Calculated properties

monoclinic Y4PtBi intermetallic in P2_1/m, no. 11 by r2SCAN => minimum yttrium–platinum bond distance d_min 2.75 Å, minimum yttrium–bismuth bond distance d_min 3.16 Å
hexagonal Ir2HfSn intermetallic in P6_3/mmc, no. 194, iridium-193 Mössbauer spectra by r2SCAN => QS(Ir) -3.83 mm/s, Vzz(Ir) -24.8 ×10²¹ V/m², quadrupole asymmetry parameter for iridium 0.00
tetragonal Co8Ir intermetallic in I4/mmm, no. 139 by r2SCAN + spin-orbit coupling => mL(Ir) with spins along the c direction 0.140 μ_B, orbital contribution to the Ir magnetic moment with spins oriented along the a axis 0.146 μ_B
MnCo3 in Pmmn by r2SCAN + spin-orbit coupling => orbital contribution to the Mn magnetic moment with spins oriented along the a axis 0.015 μ_B, mL(Mn) with spins along the c direction 0.011 μ_B